With DFT (PBE), we obtain for GaAuO2 [P3m1] a lowest Γ-point phonon frequency excluding acoustic modes (imaginary reported as negative) of -97.59 cm⁻¹.
Calculations on Ge2Sc2Te5 [P-3m1] (+2% uniaxial strain along [1-100]) with rVV10 yield a cell length a of 4.294 angstrom, a cell length c of 17.15 angstrom, a theoretical density of 5.359 g/cm^3, an average nearest-neighbor distance of 2.960 angstrom, a minimum first-shell coordination distance d_min of Ge of 3.017 angstrom and a maximum distance from Ge to its first-shell neighbors of 3.063 angstrom.
With MACE-MPA-0 (machine-learned potential), we obtain for SiGe [P-6m2] (-1.6% biaxial strain in the (0001) plane) an atomic volume of 21.3 Å^3/atom.
With DFT (PBE), we obtain for Ag3Cl2Br [I4/mmm] (remark: without LO-TO splitting) a highest optical phonon frequency at Γ of 165 cm⁻¹.
With DFT (PBE), we obtain for Hf3SnO8 [Amm2] (+0.75% uniaxial strain along [001]) a cell length a of 3.569 angstrom, a b of 7.230 angstrom, a cell length c of 10.70 angstrom, a theoretical density of 9.405 g/cm^3, an average nearest-neighbor distance of 2.047 angstrom and a minimum first-shell coordination distance d_min of Sn of 2.047 angstrom.
With DFT (PBE), we obtain for GeSiO4 [Cm] (-3% biaxial strain in the (100) plane) a cell length a of 9.896 angstrom, a b of 10.20 angstrom, a cell length c of 4.984 angstrom, a theoretical density of 2.466 g/cm^3, an average nearest-neighbor distance of 1.671 angstrom and a minimum first-shell coordination distance d_min of Si of 1.632 angstrom.
Calculations on ZnCa3S4 [Pm-3m] with hybrid DFT (HSE06) yield a theoretical minimum vertical band gap of 0.329 eV.
With hybrid DFT (HSE06), we obtain for a sheet of InTe (+2% biaxial strain in its plane) a theoretical energy gap of 1.61 eV.
With DFT (PBE), we obtain for In3PSb2 [P3m1] an atomic volume of 33.5 Å^3/atom.
With hybrid DFT (HSE06), we obtain for a sheet of NbTeSe (remark: doubtful: this k-mesh is coarse for a metal) a work function of 4.76 eV.
Calculations on TaWCo6 [P-6m2] (no spin) with DFT (PBE) yield an atomic volume of 11.8 Å^3/atom.
With DFT (PBE), we obtain for karelianite (V2O3) a net magnetization of 0.44 μB/atom.
With DFT (PBE), we obtain for ZnCd5SSe5 [Cm] (+2.4% uniaxial strain along [010], other dimensions held) an electron band mass of 0.06 m_0.
With optB88-vdW, we obtain for AgCoY2 [P4/mmm] an atomic volume of 20.9 Å^3/atom.
Calculations on SnMnIn2Te4 [I-42m] (-0.8% biaxial strain in the (001) plane) with DFT (PBEsol) yield a net magnetization of 0.00 μB/atom.
Calculations on Ag2BaSe2 [I4/mmm] (+2% biaxial strain in the (001) plane) with DFT (r2SCAN) yield an atomic volume of 25.6 Å^3/atom.
Calculations on CaFe2ZrO6 [R32] (on the lattice of CaAl2ZrO6) with BLYP yield a net magnetization of 0.52 μB/atom.
With rVV10, we obtain for MoSn4S10 [P-3m1] (at 6 GPa) a cell length a of 3.589 angstrom, a cell length c of 27.05 angstrom, a theoretical density of 4.905 g/cm^3, an average nearest-neighbor distance of 2.550 angstrom, a minimum first-shell coordination distance d_min of Sn of 2.564 angstrom and a maximum distance from Sn to its first-shell neighbors of 2.565 angstrom.
Calculations on BiAuSeTe [P3m1] (at 2 GPa) with DFT (PBE) yield an atomic volume of 31.0 Å^3/atom.
With revPBE, we obtain for WVSc [Imma] a net magnetization of 0.30 μB/atom.
With DFT (PBE), we obtain for Cr3MoO8 [Cmmm] (at 6 GPa) an atomic volume of 10.0 Å^3/atom.
Calculations on MoSiC2 [P63mc] (+2% uniaxial strain along [0001]) with DFT (PBEsol) yield a DOS within ~0.2 eV of E_F of 0.452 states/eV per atom, an elastic strain energy of 5.138 meV atom⁻¹ and a uniaxial stress σ (positive in tension) of 7.523 GPa.
Calculations on ZrHfY4O10 [Amm2] (+0.75% biaxial strain in the (100) plane) with DFT (PBE) yield a maximum distance from Y to its first-shell neighbors of 2.452 angstrom and a lattice strain Δd/d_0 of the (100) planes of -0.506 %.
With DFT (PBE), we obtain for HfSiO4 [P-4m2] a lowest Γ-point phonon frequency excluding acoustic modes (imaginary reported as negative) of -41.68 cm⁻¹.